## WMo4N5 (P-6m2), neutral Mo vacancy (site 1 of 2), 40-atom cell
HSEsol results
remark: doubtful: the cells may differ in a second way, such as a distortion that only some of them made, so their differences needn't come from the stated change
electronic density of states near the Fermi level (within about 0.4 eV): 0.331 states/eV per atom

## tetragonal GePRu2Sr (I4mm, no. 107), Co on the Ru site, site fraction 1/10
r2SCAN results
electronic density of states near the Fermi level (within about 0.4 eV): 0.398 states/eV per atom

## tetragonal Pt2Ta5Ti (P-4m2, no. 115), neutral Ta-site vacancy (next to 2 Ti), 32 atoms per supercell
r2SCAN results
electronic density of states near the Fermi level (within about 0.4 eV): 0.718 states/eV per atom

## tetragonal CaMg5Sc4 (P4/mmm, no. 123), La on the Sc site (next to 8 Mg and 6 Sc), site fraction 1/16
OFR2 results
electronic density of states near the Fermi level (within about 0.4 eV): 1.012 states/eV per atom

## tetragonal AuCa2Pt4Sn3 (P-4m2, no. 115), neutral Pt-site vacancy (site 1 of 3), 30 atoms per supercell
PBEsol results
electronic density of states near the Fermi level (within about 0.4 eV): 0.456 states/eV per atom

## tetragonal AgAlPdPt (P4mm, no. 99), neutral Pd-on-Ag antisite, 32 atoms per supercell
TASK results
electronic density of states near the Fermi level (within about 0.4 eV): 0.258 states/eV per atom

## PdPtCo2Ge2 (P4mm)
r²SCAN+rVV10 results
electronic density of states near the Fermi level (within about 0.4 eV): 0.601 states/eV per atom
electron spin polarization in an energy window around EF: -68.81 %
largest local magnetic moment (spin contribution): 1.093 Bohr magnetons

## hexagonal Hf5Si3 (P63/mcm, no. 193), Fe on the Hf site (15-fold site), site fraction 1/20
PBEsol results
electronic density of states near the Fermi level (within about 0.4 eV): 0.535 states/eV per atom
electron spin polarization in an energy window around EF: -4.78 %
total spin magnetic moment of the cell: 2.823 Bohr magnetons
largest local magnetic moment (spin contribution): 2.429 Bohr magnetons

## B11 AuTi (P4/nmm, no. 129), Mo on the Au site, site fraction 1/16
PBEsol results
electronic density of states near the Fermi level (within about 0.4 eV): 0.725 states/eV per atom

## VMoC (Pca21), B substituting for C, 1 in 8
HSE06 results
electronic density of states near the Fermi level (within about 0.4 eV): 0.396 states/eV per atom

## tetragonal Co3Ru3TiW (P4mm, no. 99), neutral Ti-site vacancy, 32 atoms per supercell
optPBE-vdW results
electronic density of states near the Fermi level (within about 0.4 eV): 1.225 states/eV per atom

## trigonal CNSiTi3 (P-3m1, no. 164)
HSE06 results
electronic density of states near the Fermi level (within about 0.4 eV): 0.251 states/eV per atom